Relaxed structures from a DFT study of Cu substituting for Ni at the coincidence interface of Pnma NiSi(010) with Ta-terminated WC-type TaN(0001)

They can include metastable forms and reference structures, such as a clean host or a free molecule. Learned potentials proposed many of the starting structures, and made any amorphous part.

A periodic cell (CuN57Ni71Si72Ta76), relaxed in r2SCAN with the first 58 atoms held:
277
Lattice="5.1101 5.5699 0 -15.3303 11.1397 0 -0.7997 1.3897 23.2833" pbc="T T T"
Ni -5.706 10.782 0.133
Si 3.203 4.311 0.188
Ni 1.537 6.147 0.25
Si -11.714 9.911 0.244
Ni -13.407 11.469 0.21
Si -9.02 13.521 0.212
Ni -1.057 0.913 0.331
Si 0.641 2.353 0.281
Si -1.726 4.547 0.31
Si -9.802 7.371 0.289
Si -7.123 8.72 0.261
Ni -8.191 11.133 0.304
Ni -10.764 12.067 0.304
Ni -5.947 6.6 0.428
Ni -0.877 6.773 0.406
Si -4.217 8.342 0.368
Si -1.801 9.191 0.352
Ni -3.2 11.145 0.428
Ni -3.438 6.082 0.469
Si 0.846 8.458 0.471
N -1.903 2.437 19.924
N 2.139 5.364 19.903
N 0.242 7.666 19.917
N -12.416 11.509 19.925
N -9.488 11.824 19.906
N -6.497 12.125 19.926
N -14.309 13.854 19.919
N -11.359 14.149 19.904
N -8.415 14.457 19.9
N -10.294 16.795 19.917
N -3.801 4.75 19.964
N -0.84 5.051 19.951
N -5.695 7.109 19.98
N -2.747 7.384 19.996
N -10.554 9.184 19.959
N -7.588 9.476 19.951
N -4.634 9.766 19.971
N -1.7 10.045 20.001
N -3.565 12.411 19.983
Ta 1.862 7.042 21.324
Ta -7.904 11.197 21.326
Ta -9.766 13.466 21.331
Ta -0.34 1.745 21.382
Ta 0.819 4.392 21.363
Ta -4.139 6.348 21.449
Ta -1.116 6.737 21.421
Ta -5.986 8.781 21.414
Ta -0.087 9.301 21.376
Ta -4.951 11.445 21.409
Ta -12.706 13.131 21.354
Ta -6.839 13.784 21.362
Ta -11.604 15.769 21.408
Ta -8.736 16.132 21.385
Ta -2.147 4.115 21.474
Ta -7.13 6.185 21.466
Ta -8.928 8.512 21.467
Ta -3.072 9.076 21.471
Ta -10.824 10.837 21.452
Ni -10.8 14.221 1.743
Si -7.135 12.459 1.815
Si -12.504 12.711 1.827
Si -9.955 16.372 1.751
Ni -0.779 3.147 1.945
Ni 1.777 3.715 1.895
Si 0.14 5.342 1.932
Si -9.843 10.75 1.919
Ni -8.216 14.823 1.862
Si 2.618 7.216 1.95
Ni -10.765 8.618 1.972
Ni -3.252 3.896 2.147
Si -4.981 5.382 2.103
Si -7.456 6.956 2.127
Ni -5.752 8.603 2.129
Si -2.358 7.154 2.159
Ni -0.657 8.7 2.222
Ni -8.223 9.201 2.199
Si -4.846 10.788 2.187
Ni -3.189 9.302 2.259
Si 3.491 4.315 3.445
Ni -0.763 0.94 3.454
Si 0.924 2.438 3.543
Ni -13.493 11.396 3.504
Ni -10.901 12.095 3.491
Si -9.213 13.596 3.499
Ni 1.795 5.867 3.613
Si -11.785 9.898 3.572
Ni -8.345 11.409 3.633
Si -1.596 4.41 3.704
Si -9.287 7.979 3.735
Ni -3.318 5.884 3.81
Ni -0.738 6.569 3.755
Si 0.947 8.076 3.777
Si -6.689 9.849 3.808
Ni -5.845 12.059 3.768
Ni -5.871 6.536 3.881
Si -4.211 8.057 3.864
Si -1.598 9.928 3.872
Ni -3.309 11.383 3.865
Si -12.524 12.678 5.148
Ni -10.86 14.202 5.146
Si -10.006 16.383 5.132
Ni 1.939 3.734 5.195
Si 2.822 7.14 5.237
Si -10.012 10.823 5.228
Ni -8.315 14.875 5.212
Ni -0.613 3.082 5.254
Si 0.276 5.272 5.341
Ni -10.895 8.629 5.329
Si -7.473 12.695 5.314
Ni -3.186 3.766 5.404
Ni -8.347 9.285 5.379
Si -4.898 5.26 5.507
Si -7.476 7.107 5.522
Si -2.318 7.145 5.456
Ni -0.63 8.651 5.498
Ni -3.221 9.296 5.534
Si -4.934 10.792 5.489
Ni -5.789 8.621 5.565
Ni -0.69 0.96 6.81
Ni -13.497 11.423 6.822
Si 1.001 2.478 6.877
Si -1.517 4.409 6.93
Ni 1.918 5.862 6.926
Ni -8.487 11.425 6.944
Ni -10.981 12.105 6.887
Si -9.318 13.646 6.881
Si -11.802 15.421 6.876
Si -9.379 8.003 7.048
Si -11.816 9.899 6.962
Ni -3.254 5.838 7.095
Ni -0.632 6.553 7.058
Si 1.06 8.056 7.113
Ni -5.951 12.091 7.093
Ni -5.862 6.505 7.201
Si -4.173 8.033 7.233
Si -6.848 9.886 7.167
Si -1.614 9.864 7.23
Ni -3.332 11.364 7.157
Si -10.026 16.439 8.434
Si -12.551 12.645 8.55
Ni -8.336 14.942 8.525
Cu -0.476 3.24 8.622
Ni 1.965 3.703 8.582
Si 2.991 7.038 8.621
Si -10.044 10.893 8.61
Si -7.661 12.736 8.626
Ni -10.85 14.21 8.594
Ni -2.988 3.762 8.676
Si -2.239 7.045 8.711
Ni -8.472 9.192 8.693
Si -4.826 5.206 8.804
Si 0.539 5.481 8.781
Si -7.535 7.093 8.835
Ni -11.03 8.637 8.783
Ni -5.855 8.626 8.813
Ni -0.507 8.579 8.807
Si -4.972 10.878 8.756
Ni -3.232 9.283 8.901
Ni -13.657 11.465 10.15
Ni -3.264 5.644 10.429
Ni 2.293 5.619 10.439
Ni -5.876 6.52 10.435
Ni -11.113 12.142 10.357
Si 0.911 2.554 10.497
Si -9.768 7.665 10.502
Si -12.056 9.937 10.516
Ni -6.497 11.972 10.511
Si -12.066 14.573 10.503
Si -9.482 14.731 10.485
Ni -1.659 2.54 10.637
Si -1.159 4.85 10.562
Si 4.506 6.02 10.593
Ni 0.152 6.747 10.632
Si -4.256 7.955 10.593
Si -7.326 9.703 10.615
Si -1.487 9.977 10.609
Ni -3.219 11.494 10.572
Si -8.823 12.175 10.644
Si -3.893 3.215 10.655
Ni -9.725 9.941 10.7
Ni -2.051 7.825 10.776
Ni -5.066 9.977 10.762
Ta -12.721 13.178 12.64
Ta 0.723 4.406 12.65
Ta 1.805 6.998 12.706
Ta -13.79 10.531 12.69
Ta -9.748 13.483 12.725
Ta -6.708 13.805 12.661
Ta -11.643 15.838 12.737
Ta -0.344 1.77 12.798
Ta -2.303 4.086 12.77
Ta -7.031 6.11 12.784
Ta -4.107 6.43 12.779
Ta -1.2 6.644 12.8
Ta -8.821 8.51 12.775
Ta -5.968 8.75 12.772
Ta -3.073 9.154 12.754
Ta -0.119 9.322 12.761
Ta -10.802 10.908 12.767
Ta -7.833 11.164 12.783
Ta -4.903 11.482 12.771
N -1.941 2.414 14.201
N 1.026 2.732 14.175
N -3.857 4.762 14.234
N -0.876 5.037 14.21
N 2.09 5.358 14.16
N -8.637 6.832 14.236
N -5.689 7.107 14.245
N -2.769 7.417 14.221
N 0.19 7.669 14.201
N -10.507 9.188 14.18
N -7.537 9.474 14.237
N -4.643 9.774 14.221
N -1.692 10.047 14.24
N -12.422 11.511 14.165
N -9.437 11.82 14.212
N -6.476 12.129 14.204
N -11.362 14.154 14.161
N -8.359 14.459 14.159
N -10.268 16.794 14.191
Ta -0.327 1.741 15.623
Ta -2.222 4.075 15.639
Ta 0.746 4.376 15.594
Ta -1.148 6.714 15.647
Ta 1.816 7.012 15.611
Ta -8.921 8.496 15.645
Ta -0.072 9.352 15.647
Ta -10.809 10.839 15.62
Ta -7.843 11.14 15.636
Ta -4.891 11.429 15.649
Ta -12.699 13.178 15.589
Ta -9.733 13.48 15.604
Ta -6.768 13.78 15.601
Ta -11.625 15.812 15.605
Ta -8.66 16.113 15.599
Ta -7.052 6.142 15.669
Ta -4.101 6.426 15.661
Ta -5.971 8.784 15.659
Ta -3.026 9.069 15.657
N 2.096 5.352 17.043
N -12.424 11.518 17.046
N -14.304 13.864 17.046
N -11.351 14.154 17.038
N -8.386 14.457 17.042
N -10.271 16.789 17.05
N -1.938 2.425 17.063
N -3.827 4.762 17.094
N -0.864 5.055 17.075
N -5.703 7.114 17.11
N -2.753 7.405 17.104
N 0.208 7.697 17.077
N -10.54 9.181 17.066
N -7.58 9.47 17.087
N -4.624 9.759 17.1
N -1.675 10.044 17.109
N -9.465 11.816 17.057
N -6.5 12.118 17.069
N -3.546 12.404 17.101
Ta -0.325 1.745 18.497
Ta -2.207 4.083 18.533
Ta 0.754 4.378 18.497
Ta -1.136 6.716 18.532
Ta 1.831 7.016 18.49
Ta -8.933 8.497 18.541
Ta -5.977 8.779 18.544
Ta -0.06 9.354 18.532
Ta -10.821 10.835 18.515
Ta -7.859 11.133 18.502
Ta -4.899 11.425 18.535
Ta -12.701 13.177 18.484
Ta -9.746 13.477 18.478
Ta -6.782 13.777 18.503
Ta -11.624 15.815 18.491
Ta -8.666 16.111 18.493
Ta -7.055 6.139 18.561
Ta -4.095 6.423 18.555
Ta -3.019 9.065 18.561

A slab (CuN57Ni71Si72Ta76), relaxed in r2SCAN with the first 58 atoms held:
277
Lattice="5.1101 5.5699 0 -15.3303 11.1397 0 0 0 34.4" pbc="T T F"
N -0.074 0.085 13.691
N -1.903 2.437 13.698
N 1.021 2.714 13.693
N -3.801 4.75 13.738
N -0.84 5.051 13.725
N 2.139 5.364 13.677
N 0.242 7.666 13.691
N -10.554 9.184 13.733
N -7.588 9.476 13.725
N -4.634 9.766 13.745
N -12.416 11.509 13.699
N -9.488 11.824 13.68
N -6.497 12.125 13.7
N -11.359 14.149 13.678
N -8.415 14.457 13.674
N -8.675 6.841 13.757
N -5.695 7.109 13.754
N -2.747 7.384 13.77
N -1.7 10.045 13.775
Ta 0.819 4.392 15.137
Ta 1.862 7.042 15.098
Ta -7.904 11.197 15.1
Ta -12.706 13.131 15.128
Ta -9.766 13.466 15.105
Ta -6.839 13.784 15.136
Ta -0.34 1.745 15.156
Ta -2.147 4.115 15.248
Ta 3.726 4.629 15.182
Ta -7.13 6.185 15.24
Ta -4.139 6.348 15.224
Ta -1.116 6.737 15.195
Ta -8.928 8.512 15.241
Ta -5.986 8.781 15.188
Ta -3.072 9.076 15.245
Ta -0.087 9.301 15.15
Ta -13.846 10.562 15.159
Ta -10.824 10.837 15.226
Ta -4.951 11.445 15.183
Si 2.403 5.701 17.246
Ni -6.505 12.171 17.19
Ni 1.123 1.718 17.268
Si -0.159 3.743 17.339
Ni 0.737 7.537 17.307
Si -10.601 8.76 17.346
Si -7.922 10.109 17.319
Si -12.514 11.301 17.301
Si -9.82 14.911 17.269
Ni -1.857 2.303 17.388
Si -2.525 5.937 17.367
Si -5.017 9.732 17.426
Si -2.6 10.581 17.409
Ni -8.991 12.522 17.361
Ni -11.563 13.456 17.361
Si -5.064 4.278 17.529
Ni -9.11 6.964 17.486
Ni -4.237 7.472 17.526
Ni -6.747 7.99 17.485
Ni -1.676 8.162 17.463
Cu -5.624 7.102 4.611
Ta -0.317 1.745 6.503
Ta -5.171 3.8 6.528
Ta -2.204 4.088 6.524
Ta 0.76 4.383 6.508
Ta 3.72 4.675 6.501
Ta -7.067 6.12 6.535
Ta -4.054 6.415 6.544
Ta -1.126 6.728 6.531
Ta 1.827 7.023 6.512
Ta -8.91 8.478 6.52
Ta -5.974 8.803 6.535
Ta -3.017 9.065 6.536
Ta -13.757 10.536 6.502
Ta -10.795 10.824 6.51
Ta -7.835 11.118 6.522
Ta -4.883 11.413 6.537
Ta -12.683 13.174 6.501
Ta -9.72 13.466 6.502
Ta -6.759 13.759 6.514
N -0.049 0.084 7.969
N -1.934 2.429 7.982
N 1.026 2.722 7.971
N -3.812 4.764 8.007
N -0.859 5.067 7.991
N 2.099 5.361 7.974
N -8.661 6.823 8.007
N -5.7 7.113 7.997
N -2.733 7.409 8.013
N 0.214 7.709 7.993
N -10.53 9.167 7.984
N -7.583 9.466 8
N -4.618 9.757 8.011
N -1.67 10.038 8.007
N -12.417 11.514 7.971
N -9.46 11.807 7.978
N -6.501 12.101 7.993
N -11.344 14.153 7.967
N -8.382 14.446 7.972
Ta -0.329 1.746 9.38
Ta -5.173 3.795 9.414
Ta -2.213 4.09 9.404
Ta 0.746 4.384 9.386
Ta 3.705 4.677 9.377
Ta -7.052 6.139 9.422
Ta -4.097 6.432 9.423
Ta -1.139 6.728 9.411
Ta 1.821 7.023 9.388
Ta -8.934 8.486 9.409
Ta -5.976 8.775 9.418
Ta -3.02 9.07 9.427
Ta -13.776 10.54 9.378
Ta -10.817 10.832 9.388
Ta -7.859 11.125 9.398
Ta -4.9 11.417 9.416
Ta -12.701 13.178 9.377
Ta -9.742 13.471 9.377
Ta -6.781 13.764 9.392
N -0.055 0.083 10.825
N -1.932 2.432 10.836
N 1.022 2.723 10.825
N 2.1 5.359 10.825
N -10.543 9.173 10.845
N -12.426 11.514 10.829
N -9.472 11.807 10.832
N -6.507 12.105 10.845
N -11.352 14.156 10.821
N -8.392 14.451 10.825
N -3.821 4.77 10.867
N -0.863 5.066 10.852
N -8.66 6.827 10.87
N -5.705 7.113 10.874
N -2.748 7.409 10.876
N 0.211 7.704 10.85
N -7.586 9.461 10.856
N -4.627 9.754 10.872
N -1.673 10.047 10.879
Ta -0.326 1.746 12.269
Ta -5.168 3.787 12.302
Ta -2.205 4.087 12.305
Ta 0.755 4.381 12.274
Ta 3.706 4.676 12.267
Ta -7.055 6.138 12.329
Ta -4.093 6.426 12.325
Ta -1.135 6.72 12.303
Ta 1.833 7.02 12.264
Ta -8.935 8.492 12.311
Ta -5.978 8.777 12.312
Ta -3.019 9.066 12.332
Ta -13.778 10.54 12.27
Ta -10.822 10.831 12.289
Ta -7.861 11.127 12.273
Ta -4.901 11.421 12.306
Ta -12.703 13.177 12.262
Ta -9.748 13.474 12.254
Ta -6.784 13.772 12.279
Si -0.55 1.054 18.804
Ni 3.729 4.474 18.805
Si 2.019 2.979 18.872
Ni -14.126 10.658 18.905
Si -7.921 13.859 18.855
Si -3.3 3.029 19.012
Ni -1.589 4.534 19.01
Ni 0.961 5.111 18.95
Si -0.674 6.735 18.996
Ni -11.551 10.014 19.029
Si -10.634 12.145 18.971
Ni -4.058 5.279 19.216
Si -5.767 6.776 19.165
Si -8.232 8.35 19.191
Si -3.156 8.527 19.226
Ni -6.532 10.002 19.183
Si -5.612 12.189 19.239
Ni -1.455 10.082 19.29
Ni -8.998 10.612 19.257
Ni -3.971 10.688 19.327
Ni 1.032 1.655 20.533
Ni -1.582 2.325 20.524
Si 2.668 5.702 20.505
Ni -11.697 13.507 20.524
Si -9.999 15 20.541
Si 0.102 3.829 20.6
Si -12.576 11.319 20.604
Ni 0.975 7.246 20.675
Ni -9.123 12.823 20.672
Si -2.411 5.777 20.783
Ni -1.545 7.94 20.837
Si -10.056 9.382 20.776
Si -7.452 11.277 20.84
Ni -6.622 13.475 20.81
Si -4.966 3.885 20.854
Si -7.486 5.746 20.944
Ni -9.188 7.22 20.938
Ni -4.112 7.264 20.902
Si -4.988 9.441 20.922
Ni -6.648 7.92 20.95
Si -0.586 1.06 22.179
Si 1.991 2.916 22.196
Ni 3.667 4.445 22.169
Ni -14.21 10.73 22.244
Si -3.129 2.913 22.337
Ni -1.443 4.437 22.331
Ni 1.105 5.107 22.266
Ni -11.668 10.064 22.347
Si -10.789 12.269 22.271
Si -8.248 14.133 22.34
Si -0.555 6.634 22.424
Ni -9.12 10.731 22.391
Ni -3.985 5.122 22.507
Si -3.116 8.519 22.546
Si -5.705 12.212 22.529
Si -5.679 6.637 22.598
Si -8.234 8.541 22.565
Ni -6.552 10.036 22.591
Ni -1.429 10.022 22.58
Ni -4.003 10.696 22.597
Ni 1.018 1.676 23.893
Ni -1.501 2.296 23.872
Si 0.168 3.813 23.934
Si 2.711 5.617 23.904
Ni -11.785 13.539 23.902
Si -10.103 15.072 23.91
Si -12.577 11.357 23.972
Ni -9.227 12.905 23.995
Si -2.339 5.703 24.105
Ni 1.087 7.184 24.055
Ni -1.468 7.893 24.15
Si -10.144 9.497 24.064
Si -7.583 11.367 24.144
Ni -6.691 13.559 24.103
Si -4.88 3.827 24.202
Ni -4.036 7.213 24.198
Ni -9.226 7.253 24.169
Si -7.515 5.704 24.294
Ni -6.642 7.891 24.282
Si -4.976 9.42 24.275
Si -0.695 1.001 25.518
Ni -14.204 10.802 25.499
Ni -1.308 4.449 25.639
Ni 3.627 4.389 25.579
Ni 1.173 4.96 25.593
Si -10.751 12.472 25.65
Si -2.865 2.739 25.674
Ni -9.199 10.779 25.663
Si -8.312 14.254 25.682
Si 1.948 2.718 25.784
Si -0.354 6.608 25.8
Si -3.067 8.573 25.777
Si -8.377 8.669 25.753
Ni -6.65 10.102 25.812
Ni -11.708 10.231 25.801
Si -5.785 12.264 25.778
Ni -3.878 5.003 25.9
Si -5.588 6.523 25.894
Ni -1.318 9.984 25.922
Ni -4.071 10.748 25.895
Ni -6.76 7.945 27.124
Ni 0.67 1.366 27.305
Ni -3.983 7.246 27.288
Ni -9.324 7.4 27.295
Ni -1.438 7.815 27.281
Ni -6.856 13.576 27.298
Si 0.109 3.66 27.382
Si -2.236 5.772 27.431
Si 0.4 8.98 27.446
Si -12.573 11.72 27.355
Ni -11.55 13.84 27.364
Si -7.566 5.962 27.493
Si -10.177 9.458 27.476
Si -10.206 15.813 27.459
Si 2.423 4.764 27.624
Si -5.107 9.26 27.566
Si -7.994 11.492 27.554
Ni -2.454 3.565 27.683
Ni -10.289 11.676 27.748
Si -1.649 1.432 27.764
Ni -2.981 9.498 27.892
Ni -5.847 11.289 27.864
Si -9.179 13.678 27.923

A slab (CuN57Ni71Si72Ta76), relaxed in r2SCAN with the first 58 atoms held:
277
Lattice="5.1101 5.5699 0 -15.3303 11.1397 0 0 0 34.4" pbc="T T F"
N -0.074 0.085 13.691
N -1.903 2.437 13.698
N 1.021 2.714 13.693
N -3.801 4.75 13.738
N -0.84 5.051 13.725
N 2.139 5.364 13.677
N 0.242 7.666 13.691
N -10.554 9.184 13.733
N -7.588 9.476 13.725
N -4.634 9.766 13.745
N -12.416 11.509 13.699
N -9.488 11.824 13.68
N -6.497 12.125 13.7
N -11.359 14.149 13.678
N -8.415 14.457 13.674
N -8.675 6.841 13.757
N -5.695 7.109 13.754
N -2.747 7.384 13.77
N -1.7 10.045 13.775
Ta 0.819 4.392 15.137
Ta 1.862 7.042 15.098
Ta -7.904 11.197 15.1
Ta -12.706 13.131 15.128
Ta -9.766 13.466 15.105
Ta -6.839 13.784 15.136
Ta -0.34 1.745 15.156
Ta -2.147 4.115 15.248
Ta 3.726 4.629 15.182
Ta -7.13 6.185 15.24
Ta -4.139 6.348 15.224
Ta -1.116 6.737 15.195
Ta -8.928 8.512 15.241
Ta -5.986 8.781 15.188
Ta -3.072 9.076 15.245
Ta -0.087 9.301 15.15
Ta -13.846 10.562 15.159
Ta -10.824 10.837 15.226
Ta -4.951 11.445 15.183
Si 2.403 5.701 17.246
Ni -6.505 12.171 17.19
Ni 1.123 1.718 17.268
Si -0.159 3.743 17.339
Ni 0.737 7.537 17.307
Si -10.601 8.76 17.346
Si -7.922 10.109 17.319
Si -12.514 11.301 17.301
Si -9.82 14.911 17.269
Ni -1.857 2.303 17.388
Si -2.525 5.937 17.367
Si -5.017 9.732 17.426
Si -2.6 10.581 17.409
Ni -8.991 12.522 17.361
Ni -11.563 13.456 17.361
Si -5.064 4.278 17.529
Ni -9.11 6.964 17.486
Ni -4.237 7.472 17.526
Ni -6.747 7.99 17.485
Ni -1.676 8.162 17.463
Cu 2.175 5.363 4.582
Ta -0.33 1.74 6.496
Ta -5.159 3.802 6.538
Ta -2.206 4.097 6.525
Ta 0.726 4.369 6.499
Ta 3.748 4.654 6.503
Ta -7.035 6.139 6.544
Ta -4.08 6.44 6.542
Ta -1.124 6.733 6.521
Ta 1.815 7.056 6.509
Ta -8.914 8.476 6.53
Ta -5.958 8.774 6.541
Ta -3.003 9.071 6.545
Ta -13.757 10.53 6.503
Ta -10.802 10.821 6.509
Ta -7.838 11.114 6.519
Ta -4.879 11.409 6.535
Ta -12.696 13.176 6.494
Ta -9.724 13.458 6.505
Ta -6.759 13.751 6.514
N -0.038 0.08 7.971
N -1.933 2.437 7.982
N 1.022 2.712 7.964
N -3.822 4.78 8.007
N -0.869 5.072 7.99
N 2.098 5.36 7.957
N -8.652 6.821 8.007
N -5.698 7.117 8.015
N -2.741 7.414 8.01
N 0.207 7.717 7.998
N -10.533 9.164 7.986
N -7.576 9.457 7.999
N -4.619 9.753 8.011
N -1.668 10.053 8.015
N -12.418 11.514 7.967
N -9.458 11.8 7.978
N -6.498 12.095 7.99
N -11.337 14.141 7.97
N -8.381 14.442 7.973
Ta -0.329 1.745 9.379
Ta -5.174 3.799 9.418
Ta -2.214 4.092 9.405
Ta 0.747 4.384 9.38
Ta 3.705 4.675 9.375
Ta -7.054 6.141 9.428
Ta -4.097 6.435 9.425
Ta -1.139 6.73 9.408
Ta 1.822 7.022 9.385
Ta -8.934 8.484 9.411
Ta -5.976 8.778 9.421
Ta -3.02 9.073 9.428
Ta -13.776 10.538 9.38
Ta -10.817 10.829 9.388
Ta -7.858 11.122 9.396
Ta -4.9 11.416 9.415
Ta -12.7 13.175 9.375
Ta -9.741 13.467 9.379
Ta -6.782 13.762 9.391
N -0.055 0.083 10.824
N -1.933 2.432 10.835
N 1.021 2.723 10.823
N -0.863 5.067 10.85
N 2.099 5.358 10.821
N -10.544 9.172 10.845
N -12.425 11.513 10.828
N -9.471 11.805 10.832
N -6.507 12.104 10.844
N -11.352 14.154 10.82
N -8.392 14.45 10.826
N -3.821 4.772 10.868
N -8.66 6.827 10.871
N -5.705 7.115 10.879
N -2.747 7.41 10.877
N 0.211 7.704 10.851
N -7.586 9.46 10.856
N -4.626 9.755 10.873
N -1.674 10.049 10.882
Ta -0.326 1.746 12.268
Ta -5.168 3.788 12.303
Ta -2.205 4.087 12.304
Ta 0.755 4.381 12.271
Ta 3.706 4.676 12.266
Ta -7.055 6.139 12.331
Ta -4.093 6.426 12.326
Ta -1.135 6.72 12.303
Ta 1.833 7.02 12.263
Ta -8.935 8.492 12.311
Ta -5.978 8.777 12.313
Ta -3.019 9.066 12.332
Ta -13.778 10.54 12.27
Ta -10.822 10.831 12.289
Ta -7.861 11.127 12.272
Ta -4.901 11.421 12.306
Ta -12.703 13.176 12.261
Ta -9.748 13.473 12.254
Ta -6.784 13.772 12.279
Si -0.55 1.053 18.804
Ni 3.729 4.473 18.805
Si 2.019 2.978 18.873
Ni -14.126 10.657 18.905
Si -7.92 13.858 18.855
Si -3.3 3.029 19.013
Ni -1.589 4.533 19.009
Ni 0.961 5.11 18.951
Si -0.674 6.734 18.996
Ni -11.551 10.013 19.029
Si -10.634 12.144 18.971
Ni -4.058 5.278 19.216
Si -5.768 6.775 19.165
Si -8.232 8.349 19.191
Si -3.156 8.526 19.226
Ni -6.532 10.001 19.183
Si -5.612 12.188 19.239
Ni -1.455 10.08 19.29
Ni -8.999 10.61 19.257
Ni -3.971 10.686 19.327
Ni 1.031 1.654 20.533
Ni -1.582 2.323 20.524
Si 2.668 5.7 20.505
Ni -11.697 13.505 20.524
Si -9.999 14.998 20.541
Si 0.102 3.827 20.6
Si -12.576 11.318 20.604
Ni 0.975 7.244 20.675
Ni -9.123 12.821 20.672
Si -2.412 5.776 20.783
Ni -1.545 7.939 20.837
Si -10.056 9.38 20.776
Si -7.453 11.275 20.84
Ni -6.622 13.473 20.81
Si -4.966 3.883 20.854
Si -7.487 5.744 20.944
Ni -9.188 7.218 20.938
Ni -4.113 7.262 20.902
Si -4.988 9.439 20.922
Ni -6.649 7.918 20.95
Si -0.587 1.058 22.179
Si 1.991 2.914 22.196
Ni 3.667 4.443 22.169
Ni -14.211 10.728 22.245
Si -3.129 2.911 22.337
Ni -1.443 4.434 22.331
Ni 1.104 5.105 22.266
Ni -11.668 10.062 22.347
Si -10.789 12.267 22.271
Si -8.248 14.13 22.341
Si -0.555 6.632 22.424
Ni -9.12 10.729 22.391
Ni -3.985 5.12 22.508
Si -3.117 8.516 22.546
Si -5.705 12.21 22.529
Si -5.679 6.634 22.598
Si -8.234 8.538 22.565
Ni -6.552 10.034 22.59
Ni -1.43 10.02 22.58
Ni -4.004 10.693 22.597
Ni 1.018 1.673 23.893
Ni -1.501 2.294 23.872
Si 0.167 3.81 23.934
Si 2.711 5.615 23.904
Ni -11.785 13.536 23.902
Si -10.103 15.07 23.91
Si -12.578 11.355 23.972
Ni -9.227 12.903 23.994
Si -2.339 5.7 24.105
Ni 1.087 7.182 24.055
Ni -1.469 7.891 24.15
Si -10.145 9.495 24.064
Si -7.583 11.364 24.144
Ni -6.691 13.556 24.103
Si -4.881 3.825 24.202
Ni -4.036 7.21 24.198
Ni -9.226 7.25 24.169
Si -7.515 5.701 24.294
Ni -6.642 7.888 24.282
Si -4.976 9.418 24.274
Si -0.696 0.998 25.518
Ni -14.204 10.799 25.499
Ni -1.308 4.446 25.639
Ni 3.627 4.386 25.579
Ni 1.173 4.957 25.593
Si -10.751 12.469 25.65
Si -2.865 2.736 25.675
Ni -9.2 10.776 25.663
Si -8.312 14.251 25.681
Si 1.947 2.716 25.783
Si -0.355 6.605 25.8
Si -3.068 8.571 25.776
Si -8.378 8.666 25.753
Ni -6.65 10.099 25.811
Ni -11.708 10.228 25.8
Si -5.785 12.261 25.778
Ni -3.878 5.001 25.9
Si -5.588 6.52 25.893
Ni -1.318 9.981 25.922
Ni -4.071 10.745 25.895
Ni -6.761 7.942 27.123
Ni 0.67 1.364 27.304
Ni -3.983 7.244 27.288
Ni -9.325 7.397 27.294
Ni -1.438 7.812 27.28
Ni -6.857 13.572 27.298
Si 0.108 3.658 27.382
Si -2.236 5.769 27.43
Si 0.4 8.977 27.446
Si -12.574 11.716 27.354
Ni -11.551 13.837 27.364
Si -7.567 5.959 27.493
Si -10.177 9.454 27.476
Si -10.207 15.811 27.459
Si 2.422 4.761 27.624
Si -5.108 9.257 27.566
Si -7.995 11.489 27.555
Ni -2.455 3.563 27.683
Ni -10.29 11.672 27.747
Si -1.649 1.43 27.764
Ni -2.982 9.495 27.892
Ni -5.848 11.286 27.863
Si -9.181 13.675 27.922
